First-principles data

LAK on r2SCAN geometries run on amorphous In-Ga-Zn oxide (In:Ga:Zn = 1:3:2), O atom (bonded to 1 In and 2 Ga at 1.86 to 2.21 Å), defect-free, quenched sample 8 (remark: such values missed their lab check; a learned potential made the glass) finished: oxygen-17 quadrupolar coupling C_Q = 3.58 MHz
PBEsol on r2SCAN geometries run on Ta₅N₆ [P6₃/mcm], zirconium interstitial migration (remark: not checked against measurements; a lower path may be missing; may be a little too low, as the path may rely on the cell's periodic images) finished: energy barrier for migration parallel to [001] = 6.76 eV, upper bound on the 3D migration barrier = 7.30 eV, solution energy at the highest saddle point, relative to bulk Zr = 6.46 eV, interstitial migration energy Em along a path that never takes a substitutional site = 15.72 eV
rev-vdW-DF2 run on reaction Ti(N(CH3)2)2Cl2* → Ti(N(CH3)2)2Cl* + Cl* on Si-terminated C54-TiSi2(111) precovered with 17.6 Ti per nm², periodic surface cell of 1.36 square nanometres (remark: this method missed its lab check on clean surfaces' barriers; the program warned about an electronic state) finished: Ea,app (from the gas-phase reactant) = -4.40 eV, ΔEa,app (covered − clean), with gas-phase reference states = -3.52 eV
r2SCAN+rVV10//rev-vdW-DF2 run on CHCHCCHCH₂CHC on the (111) surface of platinum (remark: the same calculation in rev-vdW-DF2 missed its lab check) finished: reaction energy of formation from gaseous CH₄ and gaseous H₂ = 6.62 eV
r2SCAN run on amorphous indium gallium zinc oxide with an atomic ratio of In:Ga:Zn = 2:3:1, O atom (bonded to 2 In, 1 Ga and 1 Zn; to 2 In and 1 Zn without the defect; 3.14 Å from the defect) at an O vacancy (charge +2; the missing O was bonded to 3 In; nearest metals In at 2.2 Å, In at 2.4 Å, In at 2.7 Å, Ga at 2.8 Å and Zn at 3.3 Å) (remark: not checked against measurements; a learned potential made the glass; without the cell's charged background, about 0.2 eV higher per unit of positive charge; with the core hole its sign may differ) finished: O 1s XPS binding energy shift (initial-state approximation) referenced to the mean of all O sites in the defect-free film = -0.57 eV, O 1s binding energy shift without final-state effects, relative to the same atom in the absence of the defect = -0.15 eV
optB88-vdW//rev-vdW-DF2 run on dissociation of adsorbed CHOH to adsorbed CH and OH on the Ir(111) surface with CH₃C preadsorbed at a coverage of 5.8 nm⁻², periodic surface cell of 1.03 square nanometres (remark: not checked against measurements) finished: ΔE of reaction with adsorbates at infinite separation = -0.15 eV
HSE06 run on tetragonal (P42/nmc) ZrO2 with V on 6.25% of the cation sites and N on 3.12% of the anion sites, stress-free, one quasi-random Zr30V2O62N2 cell (remark: not checked against measurements) finished: average high-frequency dielectric constant ε∞ = 4.88
r2SCAN+rVV10 run on C₉₆H₅₄ model of a-C:H at 36 at% H, reaction C-C + HBr → C-Br + H-C of one molecule with one C-C bond, at one 1.58 Å bond picked for a low transition state, with the attacked C bonded to 1 H and 2 C, and the leaving C to 4 C at angles of 91°, 113° and 133° to the bond (remark: the glass is a bond-switching model) finished: ZPVE contribution to the reactant-complex energy (w.r.t. the infinitely separated molecule and glass) = 0.04 eV
PBE0-D3(BJ) on r2SCAN+rVV10 geometries run on amorphous SiO_x (x = 1.5) in a supercell of composition Si₄₄O₆₆, reaction Si-O + HCl → Si-Cl + H-O of one molecule with one Si-O bond, one reaction site chosen for its low-lying saddle point, scissile bond 1.66 Å, target Si with a first shell of 3 O and 1 Si, leaving O shared by 2 Si at an angle of 121° (remark: not checked against measurements; the glass is a bond-switching model) finished: energy of the pre-reaction complex relative to the gas-phase molecule and the bare glass = -0.07 eV
LAK on r2SCAN geometries run on amorphous In-Ga-O with In:Ga = 3:1, O atom (bonded to 3 In and 1 Ga at 2.02 to 2.36 Å), pristine, quenched model 8 (remark: such values missed their lab check; a learned potential made the glass) finished: oxygen-17 quadrupolar coupling C_Q = 1.94 MHz
PBEsol ΔSCF on HSE06 geometries run on Hf₀.₅Zr₀.₅O₂ on SiO₂ (both amorphous), Si atom (bonded to 3 O at 1.53 to 1.55 Å; 2.0 Å from the defect's centre; 3.5 Å into the amorphous SiO2 from the interface) at an O vacancy (charge +2; 3.1 Å into the amorphous SiO2 from the interface) in a stack (remark: atoms' shifts narrowly missed their lab check; one small model of the interface; includes a wider rearrangement of the stack; a final state kept from drawing electrons into an empty level; the frozen core made Si's shifts 12% too large in test molecules) finished: core-level shift (CLS) of Si 2p from its mean binding energy inside the pristine (defect-free) amorphous SiO₂ = 2.01 eV, initial-state contribution to the Si 2p core-level shift relative to the mean line position inside defect-free amorphous SiO₂ = 2.17 eV, final-state term in ΔEB(Si 2p), taking the interior mean of the defect-free amorphous SiO₂ as zero = -0.16 eV
HSE06 on r2SCAN+rVV10 geometries run on cubic zinc-blende GaN with 25% of the cations substituted by Nd, fully relaxed, single Ga₃₆Nd₁₂N₄₈ SQS (remark: this method missed its lab check; 4f levels left out) finished: calculated electronic band gap (counting any defect levels) = 2.57 eV
r2SCAN run on bixbyite indium oxide [Ia3̄], scandium substituting for indium, C2 site of the In sublattice, net charge +2 finished: scandium–oxygen distance for the 2 closest oxygen neighbors = 2.08 Å, spring constant along the Sc–O axis for each of the 2 nearest O atoms = 5.9 eV/Å², 3rd to 4th shortest Sc–O interatomic distance = 2.10 Å, spring constant for stretching between scandium and the 3rd to 4th closest oxygen atoms = 4.2 eV/Å², Sc–O distance (5th to 6th nearest O atoms) = 2.11 Å, radial spring constant between scandium and the 5th to 6th closest oxygen atoms = 6.2 eV/Å²
HSE06 on r2SCAN geometries run on amorphous In-Zn oxide (In:Zn = 1:5), O atom (neighbours Zn at 1.95 Å (which has 4 O), Zn at 1.98 Å (4 O), In at 2.13 Å (5 O), In at 2.28 Å (5 O); 2.48 Å from the defect) at an O vacancy (charge 0; the missing O was bonded to 2 In and 2 Zn; nearest metals Zn at 1.7 Å, In at 1.9 Å, In at 2.3 Å, Zn at 2.3 Å and Zn at 2.9 Å) (remark: such values missed their lab check; a learned potential made the glass; it may ionize in a larger cell) finished: oxygen-17 quadrupolar coupling C_Q = -1.73 MHz, asymmetry ηQ of the quadrupole coupling tensor = 0.09
HSE06 run on an N vacancy with added Cl near the interface of Si3N4 on Si(001), 0.1 Å into the Si from interface 1 (remark: one site in one model; the defect moves or rebonds away from this site; includes a wider rearrangement of the stack; not checked against measurements) finished: energy gain on capture of a free Cl atom (positive if bound) without change of the charge state 0 = 3.73 eV, binding energy Eb with respect to a free Cl atom (EF at Si mid-gap, Eb > 0 if bound) = 3.73 eV, binding energy relative to an isolated Cl atom with the Fermi level at the Si conduction band minimum (positive = bound) = 3.41 eV
r2SCAN run on substitutional Sn at the Al site of the Σ5 (310)[001] symmetric tilt grain boundary in CsCl-type IrAl, most stable site, solute coverage of 1 atom per 0.85 nm² finished: closest Sn-Ir separation at the solute atom = 2.76 Å, closest Sn-Al separation at the solute atom = 3.05 Å, net atomic charge of the Sn solute (Bader) = 0.89 e, Voronoi volume of the Sn solute = 16.8 Å3
PBEsol on HSE06 geometries run on HfO2 [Pca21], C on O's site next to N on O's site, charge 0, spin 1/2, on the O site with 4 Hf at a mean 2.18 Å and the O site with 4 Hf at a mean 2.18 Å, about C1 symmetry, nucleus: O with 3 Hf at 2.04 to 2.15 Å, 2.73 Å from the atom with the most spin (remark: the electron may be partly the host's own) finished: isotropic hyperfine parameter a for ¹⁷O = -5.88 MHz, anisotropic part b of the ¹⁷O hyperfine interaction (A∥ = a_iso + 2b) = -4.68 MHz, CQ(¹⁷O) = 1.37 MHz, spin-up minus spin-down electron count in the atom's Voronoi cell = 0.035 electrons
r2SCAN run on TaAl₃ (tantalum trialuminide) [I4/mmm], D0₂₂ type, tensile loading along [001] superimposed on 2 GPa hydrostatic tension held fixed, remaining stresses relaxed, stress and strain referred to the hydrostatically stretched state (remark: past the first instability in r2SCAN) finished: strain enthalpy at 15% tensile strain = 234.1 meV/atom, strain enthalpy at 17.5% tensile strain = 302.4 meV/atom, strain enthalpy at 20% tensile strain = 374.1 meV/atom, strain enthalpy at 22.5% tensile strain = 447.7 meV/atom, strain enthalpy at 25% tensile strain = 521.8 meV/atom, strain enthalpy at 27.5% tensile strain = 595.4 meV/atom
HSE06 run on a Ge dangling bond (backed by three Ge) near the interface of SiO2 on Ge(001), 0.7 Å into the Ge from interface 1 (remark: one site in one model) finished: total spin magnetization in charge state +1 = 0.00 μ_B, shortest bond distance from the Ge atom, to a neighboring Ge, charge state +1 = 2.416 Å, IAO partial charge on Ge (charge state +1) = 0.24 e
LAK on r2SCAN geometries run on amorphous In-Ga-O with In:Ga = 1:1, O atom (bonded to 1 In and 2 Ga at 1.83 to 2.20 Å), pristine, quenched model 5 (remark: such values missed their lab check; a learned potential made the glass) finished: oxygen-17 quadrupolar coupling C_Q = 4.56 MHz
r2SCAN+rVV10 run on flat-constrained layered hexagonal Zn₀.₆₇Mg₀.₃₃O with 4.17% Se substitution on the anion sublattice, fully relaxed, single Zn₃₂Mg₁₆O₄₆Se₂ SQS (remark: not checked against measurements) finished: lattice parameter a = 3.459 Å, lattice parameter c = 4.452 Å
LAK with a full core hole on r2SCAN geometries run on amorphous indium gallium zinc oxide with an atomic ratio of In:Ga:Zn = 2:2:1, O atom (neighbours Zn at 1.94 Å (which has 4 O), Zn at 1.97 Å (5 O), In at 2.04 Å (6 O)), sample 8, generated by quenching, no defect introduced, smeared by 1 eV, energy axis anchored to the peak position measured for ZnO (remark: not checked against measurements; a learned potential made the glass) finished: σ_peak (O K-edge absorption, 1st of 5 peaks) = 0.80 Mb, oxygen K-edge photoabsorption cross section at peak 2 of 5 = 0.72 Mb, oxygen K-edge X-ray absorption cross section at peak 3 of 5 = 0.63 Mb, peak absorption cross section σ_peak at the oxygen K edge (4th peak out of 5) = 0.61 Mb, peak absorption cross section σ_peak at the oxygen K edge (5th peak out of 5) = 0.47 Mb
HSE06 run on single Si vacancy in the near-interface region of HfO₂ on (001)-oriented Si, 1.6 Å into the Si from interface 2, the lower (001) face of Si against HfO2, at a site bonded to 4 Si, Fermi level at the VBM of Si, against Si (remark: one site in one model; includes a wider rearrangement of the stack; a charge may be bound only by the small cell; not checked against measurements) finished: E_f (q = -1) = 3.25 eV
r2SCAN on r2SCAN+rVV10 geometries run on glassy SiO₂ of low density, reaction Si-O + HCl → Si-Cl + H-O of one molecule with one Si-O bond, typical-bond average, N = 3 (remark: the same calculation in r2SCAN+rVV10 missed its lab check on reaction energies; the glass is a bond-switching model) finished: net reaction energy E_rxn (reference: molecule in vacuum and empty glass matrix, negative values favorable) = 1.20 eV
PBE0-D3(BJ)//ωB97X-D3(BJ) run on gas-phase loss of neutral pyridine from LaCl₃(py) on electron-impact ionization, giving LaCl₃⁺ and 2 outgoing electrons, py: pyridine (remark: not checked against measurements) finished: thermochemical reaction threshold ΔE(0 K) = 11.32 eV
LC-ωPBE-D3(BJ)/SMD//B3LYP-D4 run on the aqueous cleavage of the Si-N bond of Si(NHSiH3)(OH)2-NHSiH3 (a cluster model of silicon nitride) by H3PO4 with H3O⁺, 3 further explicit waters, etchant at 1 mol/L, its parts already together, associative path (remark: this method missed its lab check) finished: reactant-complex free energy at 25 °C, referenced to the free reactants = 20.6 kJ/mol, first transition-state free energy referenced to the reactants at infinite separation (silicon–oxygen bond formation, 25 °C) = 26.7 kJ/mol, ΔG(INT1, adduct) at 25 °C relative to separated reactants = -6.5 kJ/mol, relative Gibbs energy of the adduct INT2 (25 °C, separated reactants as zero) = -0.8 kJ/mol, G_rel(TS2) at 25 °C (Si–N bond rupture, isolated reactants = 0) = 11.5 kJ/mol, ΔG(separated reactants → product complex) at 25 °C = -50.5 kJ/mol
RPBE//rev-vdW-DF2 run on reaction Rh(MeCp)(chd)* → Rh(chd)* + (MeCp)* on Rh(211), chd: 1,3-cyclohexadiene (remark: an adsorbate's ring lies on the surface, and has nearly left its metal; no saddle, as the path falls straight to the products) finished: energy barrier of the proposed pathway from the adsorbed reactant = 0.03 eV
r2SCAN-D4//ωB97X-D3(BJ) run on intermediate of the gas-phase ligand exchange Hf(N(CH3)2)3Cp + BH3 → HfH(N(CH3)2)2Cp + BH2N(CH3)2, 2S+1 = 1, both reactant-side and product-side bonds present (remark: not checked against measurements) finished: relative enthalpy at 298 K (vs. separated reactants) = -194.3 kJ/mol
ωB97M-V/SMD//B3LYP-D4 run on wet-chemical oxidation by H₂SO₅ of the Si-C bond of Si(OH)F₂-CH₂SiH₃, a molecular cluster representing SiC or SiCO, in water, multi-step oxidation pathway, 3 extra explicit waters, 1 mol L⁻¹ pre-associated etchant (remark: this method missed its lab check; in ωB97M-V/SMD it lies below a neighboring minimum, so is no barrier from that side) finished: G_rel of the Si–O bond-forming, H-transfer transition state TS1 (25 °C, zero at separated reactants) = 66.1 kJ/mol
r2SCAN ΔSCF run on amorphous indium gallium zinc oxide with an atomic ratio of In:Ga:Zn = 2:1:2, metal atom (of those within 4 Å) whose 1s level changes most at an O vacancy (charge +2) (remark: not checked against measurements; a learned potential made the glass; without the cell's charged background, about 0.2 eV higher per unit of positive charge; some sites include a lasting rearrangement of the glass) finished: site-averaged In 3d CLS in 4-fold oxygen coordination (6 sites, site BE minus mean In BE in the defect-free film) = 0.68 eV, site-averaged In 3d CLS in 5-fold oxygen coordination (6 sites, site BE minus mean In BE in the defect-free film) = 0.45 eV, site-averaged In 3d CLS in 6-fold oxygen coordination (3 sites, site BE minus mean In BE in the defect-free film) = 0.49 eV, mean Zn 2p core-level binding-energy shift over 12 Zn sites (relative to the Zn mean in the defect-free film) = 0.31 eV, minimum Zn 2p core-level binding-energy shift over 12 Zn sites (relative to the Zn mean in the defect-free film) = -0.94 eV, highest Zn 2p core-level shift among 12 Zn sites, relative to the mean Zn 2p binding energy of the defect-free film = 1.17 eV
HSE06 run on near-interface N_C in SiO₂/4H-SiC (polar faces), in 4H-SiC, 3.9 Å from Si-face SiO₂/4H-SiC(0001) interface 1, site coordinated by 4 Si (remark: one site in one model) finished: total spin magnetization in charge state +1 = 0.00 μ_B, nearest-neighbor distance of the N atom, to Si, charge state +1 = 1.912 Å, IAO partial charge on N (charge state +1) = -0.91 e
RPBE//rev-vdW-DF2 run on Al(CH₃)₃* → Al(CH₃)₂* + CH₃* on Al/Ni-terminated NiAl(110) with 22.4 Ni/nm² preadsorbed, periodic surface cell of 0.94 square nanometres (remark: an adsorbed state may be short-lived; the surface itself rearranges; the program warned about an electronic state; the layer rearranges into a lower form than its reference) finished: Ea of the reverse step, with the products adsorbed apart as the reference = 0.71 eV